Computed values

reaction Mo((CH3)3CN)2(N(CH3)2)2(g) + 6 AlH3(N(CH3)3)(g) → Mo(s) + 6 AlH2(N(CH3)2)(g) + 4 N(CH3)3(g) + 3 C2H6(g)
functional: ωB97M-V with measured sublimation enthalpies
remark: this method missed its lab check
change in enthalpy on reaction, ΔH, at 298 K: -0.35 eV

overall reaction Ru(PF3)5(g) + 15 H2(g) → Ru(s) + 5 PH3(g) + 15 HF(g)
functional: ωB97M(2) with measured sublimation enthalpies
remark: the same calculation in ωB97M-V missed its lab check
change in enthalpy on reaction, ΔH, at 298 K: 9.89 eV

the reaction 3 Al(CH3)3(g) + 1/2 [RhCl3]2(g) + 3/2 H2(g) → Rh(s) + 3 Al(CH3)2Cl(g) + 3 CH4(g)
functional: CCSD(T) with measured sublimation enthalpies
change in enthalpy on reaction, ΔH, at 298 K: -7.91 eV